Within r2SCAN+rVV10, a surface Al atom (bonded to 2 F and O, and to F of the adsorbate; level with the adsorbate-free surface's top heavy atom) beside reacted CF2 (split into CF (on Al and O) and F (on Al)) on a-Al2O3 (7.2 F/nm²) (coverage = 0.90/nm2) (remark: one small patch, and a learned potential made the glass; the surface is metastable, as it has a lower form; other products may be lower) is found to have a minimum Al–F bond length of 1.64 Å, a largest bond length d(Al–F) of 1.80 Å, a length of the Al–O bond of 1.76 Å and a length of the Al-F bond to the adsorbed species of 1.66 Å.